DFT (PBEsol) run on zirconium tungsten titanium carbide Zr2WTi2C5 in R-3m, at p = 12 GPa finished: theoretical band-gap energy = 0.00 eV